r2SCAN+rVV10 run on rhombohedral Ca3Mg3Te2O12 (R3) finished: shear modulus = 56 GPa, Young's modulus = 144 GPa